Computed values

[DFT-LDA] Mo2S2SeTe (space group P3m1), Bi_Se defect, substituted fraction x = 1/4 (remark: doubtful: it includes the strain energy of another functional's geometry): substitutional energy = 2.02 eV
[DFT (PBEsol)] Al2PSb (space group Cm) (remark: doubtful: it includes the strain energy of another functional's geometry): E_f = -0.32 eV atom⁻¹
[r2SCAN meta-GGA] TiMoCo (space group Ima2), (010) surface, 11.7 Å film (remark: doubtful: it includes the strain energy of another functional's geometry): E_surf = 2.81 J/m2
[DFT-LDA] HfZrS2Te2 (space group Pm), v_S× defect (next to 2 Hf and 1 Zr), 24-atom supercell: density of states within about 0.4 eV of the Fermi energy = 0.425 states/eV per atom
[DFT-LDA] B2 NiAl (space group Pm-3m), (110) surface, 10.1 Å film: E_surf = 1.95 J/m2
[PBE+D3(BJ)] scandium telluride (Sc2Te3) (space group R-3m), two-dimensional crystal, N = 2 layers: IP = 5.13 eV
[DFT (PBEsol)] C15 NbCr2, Ta_Nb defect, substituted fraction x = 1/8 (remark: doubtful): density of states within about 0.4 eV of the Fermi energy = 1.012 states/eV per atom
[DFT-LDA] iridium phosphide (Ir2P) (space group Fm-3m): density of states within about 0.2 eV of the Fermi energy = 0.310 states/eV per atom, mean Fermi velocity ⟨vF⟩ = 9.650 10⁵ m/s
[PBE+D3(BJ)] Bi2Sb2S3Te3 (space group Cm), neutral Sb vacancy (3-fold site), 30-atom cell (remark: doubtful: the moment doesn't fit the electron count, so bands are partly filled on this k-mesh): computed largest eigenvalue gap in the neighborhood of the Fermi level = 0.261 eV, computed gap between the highest occupied and lowest unoccupied levels = 0.000 eV
[rev-vdW-DF2] ordered Hf0.2Zr0.8N (space group C2/m): density of states within about 0.4 eV of the Fermi energy = 0.334 states/eV per atom
[PBE+D3(BJ)] yttrium lutetium chloride (YLuCl6) (space group C2), two-dimensional crystal, N = 3 layers: EA = 3.37 eV
[DFT (PBE)] magnesium hafnium tantalum oxide (MgHfTa2O8) (space group C2), Mg_Ta× defect (site 1 of 2), 24-atom supercell: mean radial shift ⟨Δr⟩ of the defect's first neighbours (negative if inward) = 0.159 Å, maximum host-atom displacement = 0.198 Å